Crystal, Symmetry, Method, Calculated band-gap energy [eV]
BaCaSi, Pnma, r2SCAN+D3(BJ)-ATM, 0.41